Calculated properties

| compound | space group | case | theory | remark | result |
|---|---|---|---|---|---|
| α-quartz silica | P3_221 | C-on-Si substitution adjacent to Li at an interstitial site, ground-state configuration in each charge state | HSE06 | the supercell may bias an open shell's anisotropy; not checked against measurements | lowest principal value of the force dipole tensor at defect charge q = 0 (positive when it dilates the crystal) -6.2 eV; second-largest principal component of the elastic dipole tensor for charge state 0 (positive if the defect expands the lattice) -4.3 eV; largest eigenvalue of the defect force-dipole tensor at charge 0 (positive when the defect expands the lattice) 10.4 eV |
| a-Ga-Zn-O (cation ratio Ga:Zn = 1:2) | - | O atom (bonded to 2 Ga and 2 Zn; 3.33 Å from the defect) at an O vacancy (charge +2; the missing O was bonded to 2 Ga and 1 Zn; nearest metals Zn at 2.8 Å, Ga at 2.9 Å, Ga at 3.0 Å, Zn at 3.0 Å and Ga at 3.3 Å) | r²SCAN | not checked against measurements; a learned potential made the glass; includes a lasting rearrangement of the glass; without the cell's charged background, about 0.2 eV higher per unit of positive charge; with the core hole its sign may differ | initial-state O 1s core-level shift (CLS) from the mean O binding energy in the defect-free film 0.19 eV; initial-state O 1s core-level shift (CLS) from the same atom's binding energy in the pristine structure 0.04 eV |
| reaction Hf(MeCp)N* → Hf(MeCp)* + N* on Hf/N-terminated HfN(100) | - | - | harmonic transition-state theory on rev-vdW-DF2 | this method missed its lab check on barriers; the saddle has no imaginary mode on a rigid slab | base-10 logarithm of the forward reaction rate constant in s⁻¹ at 200 °C -16.1; base-10 logarithm of the forward reaction rate constant in s⁻¹ at 300 °C -11.1; base-10 logarithm of the forward reaction rate constant in s⁻¹ at 400 °C -7.6; log10 of the reverse rate constant in s⁻¹ at 300 °C, per site at unit coverages 10.9 |
| gaseous GeCl3(NEt2) | - | name: trichloro(diethylamino)germane | binary-encounter-Bethe (BEB) theory on G0W0 levels//ωB97X-D3(BJ) | not checked against measurements | electron collisional ionisation rate coefficient in a Maxwellian plasma with kT_e = 2 eV 4.8e-16 m³/s; electron collisional ionisation rate coefficient in a Maxwellian plasma with kT_e = 3 eV 4.5e-15 m³/s; electron collisional ionisation rate coefficient in a Maxwellian plasma with kT_e = 5 eV 3.3e-14 m³/s; electron collisional ionisation rate coefficient in a Maxwellian plasma with kT_e = 10 eV 1.8e-13 m³/s |
| Si(100)-(2×1), with one H on each dimer atom, after adding 5.1 HF per nm² | - | one impact of a neutral 25 eV Ar atom, incident along the normal, on a line that passes 1.55 Å from F 0.4 Å above the top and 1.44 Å from Si 0.5 Å below the top, slab at 0 K, depths below the host's highest atom, negative above it | r2SCAN molecular dynamics | one trajectory, not a mean | ΔE_pot(t = 32.3 fs) 5.50 eV; ΔE_pot(t = 39.9 fs) 7.62 eV; ΔE_pot(t = 93.1 fs) 11.35 eV; ΔE_pot(t = 201.8 fs) 15.25 eV; ΔE_pot(t = 327.3 fs) 10.91 eV; ΔE_pot(t = 423.6 fs) 8.68 eV |
| Si-Ge bond breaking by HF(aq) in SiGe modeled as a Si(GeH3)(OH)2-GeH3 cluster | - | cluster-continuum, 1 added explicit waters, etchant at 1 M, addition–elimination via an adduct | ωB97M-V/SMD//B3LYP-D4 | this method missed its lab check | electronic energy of the reactant complex relative to the isolated reactants -28.1 kJ mol⁻¹; electronic energy of TS1 (Si–F bond formation and 2 H transfers) relative to the separated reactants 24.3 kJ mol⁻¹; ΔE_elec of the intermediate (adduct) vs. separated reactants 4.2 kJ mol⁻¹; E_elec(TS2, Si–Ge breaking and H transfer) − E_elec(separated reactants) 30.2 kJ mol⁻¹; ΔE_elec of the product complex vs. separated reactants -141.5 kJ mol⁻¹ |
| Ru(0001) with 1 ML of H in fcc sites | - | Hf atom (in C12H33HfN4, which has no bond to the surface; bonded to 4 N) of reacted Hf(NEtMe)4 (turned into C12H33HfN4 (with H from the slab, with no bond to the surface)), coverage = 0.63/nm2 | r2SCAN on r2SCAN+rVV10 geometries | other products may be lower | ground-state q_Bader(Hf) 2.29 e |
| amorphous InGaZnO4 generated with a cooling rate of 3 K/ps | - | Zn atom (bonded to 4 O; 2.60 Å from the defect) at interstitial H (charge -1; as a hydroxyl; nearest metals Zn at 2.5 Å, In at 2.5 Å, Zn at 2.5 Å, In at 2.6 Å and Zn at 2.6 Å) | LAK on r2SCAN geometries | such values missed their lab check; a learned potential made the glass; it may ionize in a larger cell; metals trap two of the electrons, and in HSE06 such forms are almost never as stable as charge +1; includes a lasting rearrangement of the glass | ⁶⁷Zn C_Q -16.7 MHz |
| Y2Si2O7 in the amorphous state | - | one N2 molecule, at one cell's bottleneck, in a ring of 2 Y, 3 Si and 5 O atoms, centred 1.74 Å from the nearest atom of the undisturbed glass, closest contact N to O 2.35 Å | PBE0-D3(BJ) on r2SCAN+rVV10 geometries | not checked against measurements; a learned potential made the glass; bonds of the glass change; a lower path may be missing | activation energy of permeability (peak of the lowest-barrier path across the glass, gas-phase reference) 3.86 eV; migration barrier from the lowest-energy site to the highest saddle point on the most favorable path through the glass 3.59 eV |
| α-gallium nitride | - | Fe-on-Ga substitution adjacent to F at an interstitial site, net magnetization 3 μB (q = +1), 4 μB (q = 0), metastable geometry for q = +1 | r²SCAN | the same atoms are lower as another defect; the pair isn't bound at some charges; one charge would lose its carrier to a band; such values missed their lab check | energy of the effective phonon mode at charge +1, 1D configuration coordinate for the +1/0 transition 30 meV; energy released on relaxing charge state 0 from the equilibrium geometry of charge state +1 to its own 0.26 eV; S (q = 0, from the q = +1 geometry) 4.3; energy of the effective phonon mode at charge 0, 1D configuration coordinate for the +1/0 transition 43 meV; PL FWHM (0 K, electron capture, initial charge +1) 0.34 eV |
| the aqueous cleavage of the Si-C bond of SiF3-CH2CH2SiH3 (a cluster model of SiC or SiCO) by F⁻ | - | 3 further explicit waters, etchant at 1 mol/L, associative path | ωB97M-V/C-PCM//B3LYP-D4 | this method missed its lab check | Gibbs free energy of activation ΔG‡ at 25 °C for the greatest climb from the reactants or any previously reached minimum (whether or not on the path) 117.9 kJ mol⁻¹; log10(k_Eyring/s⁻¹) per bond at 25 °C with 1 mol/L etchant -7.9 |
| Mn substituting for Si at the coincidence interface of tetragonal MoSi2(110) with O-terminated α-quartz SiO2(0001) | - | one solute atom per 1.59 nm², matched at 9:7 surface cells, rotated by 19°, SiO2 strained by 4.4% and 4% | r²SCAN | this method missed its lab check; an idealized interface, with no sites tried inside the SiO2; the partner has distorted; the fracture surfaces are metastable; a lower, rearranged form isn't counted; the conductor would break within itself first; the bare oxygen-rich face may have a lower form | Rice-Wang change in cleavage work per impurity atom (negative when embrittling), impurity left on the MoSi2 side of the cleaved interface -0.32 eV; change in ideal work of separation per unit area on solute segregation, solute remaining on the MoSi2 surface -0.03 J m-2 |
| Si2H6(ads) → SiH3SiH2(ads) + H(ads) on HfSi(210) (Si termination, b < c < a setting) | - | - | r2SCAN+rVV10//rev-vdW-DF2 | the same calculation in rev-vdW-DF2 missed its lab check | apparent activation barrier, referenced to the gas-phase reactant -1.66 eV |
| (0001)-oriented β-Si3N4 with 6.0 OH and 6.0 NH surface species per nm² | - | band of the N-H stretch of weakly hydrogen-bonded NH bonded to two Si (one mode per cell) at the reacting site after the step O-H* + HfCl4 → O-HfCl3* + HCl, in-plane cell area of 1.5 nm² | HSE06-D3(BJ) | not checked against measurements; the product may have lower forms | infrared intensity I⊥ (per cell, field perpendicular to the surface plane) 10 km/mol |
| Al(dmap)(CH3)* → Al(CH3)* + dmap* on NiAl(100) terminated by Al | - | dmap: 1-dimethylamino-2-propoxide | r2SCAN+rVV10//rev-vdW-DF2 | this method puts whole depositions too far uphill | reaction energy relative to isolated adsorbed species, without coadsorbate interactions -0.56 eV |
| surface reaction HCOOH_ads → HCOO_ads + H_ads on Mo(321) with 3.0 × 10¹⁴ cm⁻² of preadsorbed (CH3)3CN | - | in-plane cell area 1.67 nm² | harmonic transition-state theory on RPBE//rev-vdW-DF2 | the layer rearranges into a higher form than its reference, and a lower one may exist; the layer has a lower arrangement that the search missed; counts from the reactant's rearranged layer; the search may have missed a lower arrangement of the layer | log10 of the reverse rate constant in s⁻¹ at 300 °C, per site at unit coverages -9.7 |